DFT results

C2H6Mg [P21/c, monoclinic] by rVV10 => computed direct band gap 3.382 eV